| Crystal | Space group | System | Theory | Remark | net p-electron spin within the atom's projector augmented-wave sphere [electrons] |
|---|---|---|---|---|---|
| m-HfO2 | - | aluminum on the hafnium site paired with silicon on the hafnium site, charge 0, spin 1/2, about C1 symmetry, nucleus: O with 1 O at 2.13 Å and 3 Hf at 2.14 to 2.20 Å, with the most spin | hybrid DFT (HSE06) | a lower, rearranged state exists | 0.496 |
| alpha-Al2O3 | R-3c | Li on Al's site, charge -1, spin 1/2, about C1 symmetry, nucleus: O with 3 Al at 1.87 to 2.01 Å, with the most spin | hybrid DFT (HSE06) | - | 0.635 |